Calculated properties

(0001) β-tin nitride surface (P63/m, #176), 8.6 Å thick
functional: PBE
remark: doubtful: it includes the strain energy of another functional's geometry
surface energy: 1.52 J/m2

Sn2GeS2Se4, neutral Ge_Sn (next to 3 S and 3 Se) in a sheet, 27-atom simulation cell
functional: HSE06
calculated widest gap near the Fermi level: 1.150 eV
calculated gap between filled and empty levels: 1.150 eV

tetragonal ZrP2S6 (P42/m, #84)
functional: PET-OMAD-S (machine-learned potential)
volume: 23.6 Å³/atom

alpha-MoO3 (Pnma), sheet, 1 layer
functional: r2SCAN+rVV10
ionization energy: 8.87 eV
expt.: MoO3 (Pnma): ionisation energy 9.5 eV

(11-20) rhombohedral ordered Ge0.25Si0.75 surface (R3m, #160), d_slab = 9.7 Å, hydrogen termination
functional: HSE06@PBE
electron affinity: 3.30 eV

Janus PtSSe (P3m1), sheet, 1 layer
functional: LDA
remark: doubtful: it includes the strain energy of another functional's geometry
energy of formation: -0.37 eV/atom

tetragonal WSi2 (I4/mmm), Ga substituting for Si, 5.56% Ga
functional: PBEsol
remark: doubtful
density of states within about 0.4 eV of the Fermi level: 0.169 states/eV per atom

InAlN2 (I-42d)
functional: LDA
remark: doubtful: it includes the strain energy of another functional's geometry
energy of formation: -0.91 eV/atom

orthorhombic Mo3WS6Se2 (Pmm2, #25), neutral V_S (next to 1 Mo and 2 W), 24-atom cell, chemical potentials of the pure elements
functional: PBEsol
remark: doubtful: it includes the strain energy of another functional's geometry
defect formation energy: 3.63 eV

Al3GaTe2Se2 (P3m1)
functional: PBE+D3(BJ)
density: 4.277 g/cm³
mean distance to the nearest neighbour: 2.528 Å
lattice constant a: 3.906 Å
lattice constant c: 16.57 Å
mean distance from Ga to its 4 nearest neighbours: 2.595 Å
mean distance from Al to its 4 nearest neighbours: 2.542 Å

SrLa (P-6m2), (11-20) surface, 7.7 Å film
functional: PBEsol
surface energy: 0.61 J/m2

(100) orthorhombic PdCo2 surface (Immm, #71), 5.2 Å thick
functional: PBEsol
work function: 4.54 eV

tetragonal iron trigallide (FeGa3) (P42/mnm, #136), (001) slab, 13.0 Å thick
functional: PBEsol
surface energy: 1.94 J/m2

Pt2Ga3 (P-3m1), (0001) surface, 5.2 Å film
functional: PBE
density of states within about 0.2 eV of the Fermi level: 0.397 states/eV per atom

tetragonal scandium tantalate (ScTaO4) (I-4m2, #119)
functional: MACE-MPA-0 (machine-learned potential)
volume: 13.5 Å³/atom

(110) tetragonal Ga2SbBi surface (I-42d, #122), 4.5 Å thick
functional: PBE
surface energy: 0.31 J/m2

Ta2W4C3N3 (Cm)
functional: rev-vdW-DF2
density of states within about 0.4 eV of the Fermi level: 0.178 states/eV per atom
energy of mixing from TaW2N3 and TaW2C3 in the Amm2 structure: -164.3 meV/atom

Si2SeS3 (Cm)
functional: LDA
mean electron mass: 0.85 m_e

orthorhombic ordered Zr0.5Ti0.5Si2 (Amm2, #38), Ge_Si (site 4 of 4), 1 out of 20
functional: r2SCAN
substitution energy: 0.19 eV

monoclinic zirconium triselenide (ZrSe3) (P21/m, #11), isolated sheet, thickness 1 layer
functional: r2SCAN+rVV10
ionization energy: 5.64 eV

rhombohedral scandium chloride (ScCl3) (R-3, #148), isolated sheet, thickness 1 layer
functional: LDA
mean electron mass: 1.74 m_e

Pd5NiTe6 (P-3m1)
functional: PBE
lattice constant a: 4.183 Å
lattice constant c: 17.00 Å

(001) lacunar spinel GaMo4S8 surface (F-43m, #216), 9.7 Å thick
functional: r2SCAN+D3(BJ)-ATM
remark: doubtful
electron affinity: 5.17 eV

trigonal ordered AgCl0.5Br0.5 (P3m1, #156), Zn_Ag (next to 1 Br and 3 Cl), 1 out of 18
functional: GFN1-xTB (tight binding)
calculated widest gap near the Fermi level: 1.367 eV
calculated gap between filled and empty levels: 0.000 eV

NaAg2Br2I (P3m1)
functional: PBE+D3(BJ)
calculated widest gap near the Fermi level: 1.354 eV
calculated gap between filled and empty levels: 1.354 eV

Zn2PBr (R3m), neutral Br vacancy, 28-atom cell
functional: PBE+D3
remark: doubtful: a missing or small moment may come from starting with too little spin, or none
net spin moment of the cell: 0.000 μB
largest spin moment on one atom: 0.000 μB

(0001) trigonal tellurium surface (P3221, #154), 17.9 Å thick
functional: PBEsol
work function: 4.76 eV
expt.: Te (P3121): work function 4.8 eV (approximate value)

HfTi2N3 (P-3m1), (10-10) surface, 8.0 Å film
functional: PBE
mean distance to the nearest neighbour: 2.033 Å
distance between the film's outermost nuclei: 6.819 Å
shortest distance between two atoms: 1.954 Å

trigonal Nb2TaC3 (P-3m1, #164), Sb_Nb, 1 out of 8
functional: LDA
remark: doubtful: it includes the strain energy of another functional's geometry
substitution energy: 6.14 eV

WMoSTe3 (P3m1), neutral S vacancy, 24-atom cell, from the pure elements
functional: rev-vdW-DF2
defect formation energy: 3.66 eV

ReNbS4, Ta_Nb in a sheet, doped with 25% tantalum
functional: HSE06@PBE
calculated widest gap near the Fermi level: 1.899 eV
calculated gap between filled and empty levels: 1.899 eV

CoCu2 (Fm-3m), (311) surface, 4.9 Å film
functional: r2SCAN
remark: doubtful: it includes the strain energy of another functional's geometry
surface energy: 0.53 J/m2